Computed values

Within DFT-r2SCAN, orthorhombic Cr6AlSi2B6 [Cmmm] (spin-orbit: if heavy) is found to have a r2SCAN electrical resistivity anisotropy ratio (max/min, including any SOC correction) of 3.42, a ρph(77 K) from Ziman's formula (r2SCAN, with any SOC correction) of 0.67 μΩ cm, a relative increase in electron-phonon resistivity with temperature at 300 K in r²SCAN (spin-orbit correction included, if any) of 0.485 % per K, a τ_Drude (300 K, r2SCAN, SOC-corrected where applicable) of 34.1 fs, a Drude plasma energy at the r2SCAN level, with any correction for the spin-orbit interaction of 3.16 eV and a 300 K resistivity of 8-nm-wide square nanowires from r2SCAN, corrected for spin-orbit interaction where applicable of 16.8 μΩ cm.